| Compound | System | Theory | Remark | Result |
|---|---|---|---|---|
| InGaZnO4 (amorphous, low density, 4.75 g/cm³) | O atom (bonded to 3 In and 1 Zn at 2.04 to 2.23 Å), pristine, quenched model 7 | r²SCAN with semicore states | such values missed their lab check; a learned potential made the glass | nuclear quadrupole coupling constant C_Q of ¹⁷O 2.59 MHz |
| amorphous In-Zn oxide (In:Zn = 1:3) | O atom (bonded to 4 In at 2.12 to 2.63 Å), defect-free, quenched sample 3 | r2SCAN meta-GGA | such values missed their lab check; a learned potential made the glass; the sign means little, as η is near 1 | nuclear quadrupole coupling constant C_Q of ¹⁷O 3.34 MHz; asymmetry η_Q of the quadrupole coupling tensor 0.96 |